Task: estimate the GGA-PBE result for AgLi7O4 in P-43m, No. 215.
Answer: electron band mass 0.54 m_e